First-principles data

According to HSE, a defect pair of a substitutional magnesium impurity and a monovacancy (MgC–VC) in carbon [Fd-3m, no. 227] (charge -1, spin 3/2, about C2h symmetry, nucleus: C with 4 C at 1.53 to 1.55 Å, 2.41 Å from the atom with the most spin, mean of 4 alike, the higher in isotropic coupling's size of 2 such) (remark: the ground state is unsure) has a smallest-magnitude principal value of the ¹³C hyperfine tensor of 5.73 MHz, a ¹³C hyperfine tensor eigenvalue with the second-largest absolute value of 5.81 MHz, a largest-magnitude principal component of the carbon-13 HFC tensor of 9.33 MHz and a core-polarization contribution to the ¹³C isotropic hyperfine coupling constant of -1.12 MHz.

According to HSE, Ag on Si's site in 3C-SiC [F-43m] (3C polytype, charge +1, spin 1, about C3v symmetry, nucleus: C with 4 Si at 1.88 to 1.89 Å, 2.91 Å from the atom with the most spin, mean of 6 alike) has a smallest-magnitude principal value of the ¹³C hyperfine tensor of 4.64 MHz, a ¹³C hyperfine tensor eigenvalue with the second-largest absolute value of 4.70 MHz, a largest-magnitude principal component of the carbon-13 HFC tensor of 11.5 MHz and a core-polarization contribution to the ¹³C isotropic hyperfine coupling constant of -2.35 MHz.